Computed values

formula	method	remark	harmonic heat capacity (100 K) [J/(g K)]	harmonic heat capacity (150 K) [J/(g K)]	harmonic heat capacity (200 K) [J/(g K)]	harmonic heat capacity (250 K) [J/(g K)]	harmonic heat capacity (300 K) [J/(g K)]	harmonic heat capacity (400 K) [J/(g K)]
Si0.89Zr0.11O2 glass	r²SCAN+rVV10	a learned potential made the glass; the cells have voids	0.248	0.386	0.500	0.597	0.677	0.800